{"compound": "Sn2TaNbSe4", "space_group": "P-6m2", "method": "r2SCAN", "unscreened plasma energy of free electrons [eV]": 3.89, "least unscreened plasma energy over polarisations [eV]": 1.43, "lowest plasmon [eV]": 19.15, "sunlight absorbed by an opaque piece [%]": 51, "daylight through a 10 nm film [%]": 44, "width of hyperbolic range [eV]": 0.32}
{"compound": "orthorhombic RhNb4", "space_group": "Fmmm", "method": "r2SCAN", "unscreened plasma energy of free electrons [eV]": 5.86, "least unscreened plasma energy over polarisations [eV]": 4.74, "lowest plasmon [eV]": 10.71, "plasmonic quality −ε1/ε2 at 633 nm": 0.49, "sunlight absorbed by an opaque piece [%]": 30, "daylight through a 10 nm film [%]": 21}
{"compound": "tetragonal Sn2Nb5Ta", "space_group": "P-4m2", "method": "r2SCAN", "unscreened plasma energy of free electrons [eV]": 3.39, "sunlight absorbed by an opaque piece [%]": 40, "daylight through a 10 nm film [%]": 19, "mean interband ε2 from 800 to 2500 nm": 43}
{"compound": "cubic FeNi2O4", "space_group": "Fd-3m", "method": "r²SCAN+U", "unscreened plasma energy of free electrons [eV]": 1.80, "lowest plasmon [eV]": 1.32, "width of clear window above plasmon [eV]": 0.29, "sunlight absorbed by an opaque piece [%]": 71, "daylight through a 10 nm film [%]": 70, "mean interband ε2 from 800 to 2500 nm": 6.7}
{"compound": "Ca2Au2In", "space_group": "Immm", "method": "r2SCAN", "unscreened plasma energy of free electrons [eV]": 4.77, "least unscreened plasma energy over polarisations [eV]": 3.64, "lowest plasmon [eV]": 11.23, "plasmonic quality −ε1/ε2 at 633 nm": 1.9, "sunlight absorbed by an opaque piece [%]": 27, "daylight through a 10 nm film [%]": 45}
{"compound": "tetragonal PdNi3Ca2P4", "space_group": "P-4m2", "method": "r2SCAN", "unscreened plasma energy of free electrons [eV]": 3.87, "least unscreened plasma energy over polarisations [eV]": 2.98, "lowest plasmon [eV]": 17.91, "plasmonic quality −ε1/ε2 at 633 nm": 0.50, "sunlight absorbed by an opaque piece [%]": 42, "daylight through a 10 nm film [%]": 40}
{"compound": "hexagonal Mg14YCa", "space_group": "P-6m2", "method": "r2SCAN", "unscreened plasma energy of free electrons [eV]": 3.97, "least unscreened plasma energy over polarisations [eV]": 3.20, "lowest plasmon [eV]": 10.78, "plasmonic quality −ε1/ε2 at 633 nm": 2.2, "sunlight absorbed by an opaque piece [%]": 17, "daylight through a 10 nm film [%]": 31}
{"compound": "FeSi-type ReSi", "method": "r2SCAN", "unscreened plasma energy of free electrons [eV]": 3.66, "sunlight absorbed by an opaque piece [%]": 50, "daylight through a 10 nm film [%]": 27, "mean interband ε2 from 800 to 2500 nm": 32}